Calculated properties

At the transition-state theory on r2SCAN+rVV10 level, one CO molecule in TiSi2O6 in the amorphous state (at one cell's bottleneck, in a ring of 3 Ti, 4 Si and 7 O atoms, centred 2.13 Å from the nearest atom of the undisturbed glass, closest contact C to O 2.46 Å) (remark: not checked against measurements; a learned potential made the glass; uncertain by an order of magnitude or more; a real film may be far more permeable) shows a log10 of that cell's dilute-gas permeability in mol/(m s Pa) at 25 °C of -34.4, a log10 of that cell's dilute-gas permeability in mol/(m s Pa) at 200 °C of -27.4, a log10 of that cell's dilute-gas permeability in mol/(m s Pa) at 400 °C of -23.8 and a log10 of that cell's dilute-gas permeability in mol/(m s Pa) at 900 °C of -20.0.
According to rev-vdW-DF2, the reaction Cu(hfac)2* + H* → Cu(hfac)* + Hhfac* on Al/Cu-terminated θ-CuAl2(101) (Hhfac: hexafluoroacetylacetone (enol), hfac: hexafluoroacetylacetonate) (remark: this method puts whole depositions too far uphill; a bond is so stretched that an adsorbate may be little more than its pieces) has a reaction energy with each species adsorbed separately of -0.94 eV.
According to r2SCAN, an extra F atom in amorphous Ru80P20 (in one cell, at the most stable site, with nearby atoms Ru 2.06, Ru 2.11, Ru 2.51, Ru 2.61 Å away, without zero-point energy) (remark: not checked against measurements; a learned potential made the glass) has an energy change per atom on dissolving from F2 gas into the most stable site of -1.19 eV.
According to r2SCAN+rVV10, an O vacancy near the interface of amorphous HfO2 on single-layer WS2 (1.1 Å into the amorphous HfO2 from interface 1) (remark: one site in one model; shallow levels aren't counted; the defect moves or rebonds away from this site; a lower structure may be missing) has a stable charge state q for all Fermi levels in the gap of the WS2 monolayer of 2 e.